First-principles data

| Formula | Symmetry | System | Functional | Remark | Result |
|---|---|---|---|---|---|
| gas-phase dissociative ionization e⁻ + MgEtCl → MgCl + C2H5⁺ + 2 e⁻ | - | - | PBE0-D3(BJ)//ωB97X-D3(BJ) | not checked against measurements | thermochemical threshold energy at 0 K 10.40 eV |
| initially bare cubic TaN(100) with 7.8 N per nm² removed and 3 F put in place of each | - | 0.77 nm² cell | RPBE//r2SCAN+rVV10 | a rebuilt layer, which a real surface needn't reach; r2SCAN+rVV10's magnetism here may be an artefact; the slab may be too thin; the starting surface has a lower form | work function 5.14 eV; change in work function from the unmodified surface 2.20 eV |
| (1-100) GaN capped with Si3N4 | - | Ga atom (bonded to 4 N at 1.94 to 1.96 Å; 6.3 Å into the GaN from the interface) in a stack | HSE06 ΔSCF | atoms' shifts narrowly missed their lab check; one small model of the interface | core-level Ga 2p binding-energy shift (relative to the mean line inside the GaN) -0.01 eV |
| AlSb | F-43m | titanium replacing aluminum at the intrinsic stacking fault on the (111) plane, charge +1 | r2SCAN (VASP) | not checked against measurements; uncertain by about 0.005 eV from the potential step across the fault | segregation energy (on the site nearest the fault plane, negative if bound, from the side of the polar fault on which the guest's energy is lower) -0.052 eV |
| gaseous ZrCpBr2 | - | name: dibromo(cyclopentadienyl)zirconium | binary-encounter-Bethe (BEB) theory on Hartree-Fock orbitals with an ωB97M-V threshold | not checked against measurements; Hartree-Fock's electronic state may differ from DFT's | total electron-impact ionization cross section at 8 eV 0.161 Å²; total electron-impact ionization cross section at 10 eV 0.496 Å²; total electron-impact ionization cross section at 12 eV 1.70 Å²; total electron-impact ionization cross section at 15 eV 4.95 Å²; total electron-impact ionization cross section at 20 eV 10.1 Å²; total electron-impact ionization cross section at 30 eV 16.7 Å² |
| CH3NC* → CH3N* + C* on Mo(321) | - | - | rev-vdW-DF2 | - | C-N distance in the transition state (breaking bond) 1.98 Å; magnitude of the transition state's imaginary frequency (rigid slab) 461 cm-1; net Bader charge on the adsorbate in the transition state -1.60 e; zero-point correction to the forward barrier -0.06 eV |
| CH3NC(CH3)NCO adsorbate on Cu(111) | - | - | optB88-vdW//rev-vdW-DF2 | the same calculation in rev-vdW-DF2 missed its lab check | adsorption energy (negative if bound) -1.26 eV; formation energy (against CH4(g), NH3(g), H2O(g) and H2(g)) 5.15 eV |
| Si(100)-(2×1):F with one F on each dimer atom | - | etch step F2(g) → F (on a further Si) + F (on its neighbour Ge and a further Si), with the surface's Ge-Si parted (the first reaction of F2 near the Si-Ge back bond of (*Ge)(*Si)SiF2; once the site has reacted with 1 F2; Ge in place of one of the site's Si neighbours), 1.18 nm² cell | transition-state theory on HSE06-D3(BJ)//r2SCAN+rVV10 | r2SCAN+rVV10 missed its lab check on barriers; another bond may react more easily; the saddle may be that of another motion | log10 of the rate of crossing the barrier in s⁻¹ (from the gas at 1 Torr, per free site, 25 °C) 2.7; log10 of the rate of crossing the barrier in s⁻¹ (from the gas at 1 Torr, per free site, 250 °C) 3.1; log10 of the rate of crossing the barrier in s⁻¹ (from the gas at 1 Torr, per free site, 600 °C) 3.4 |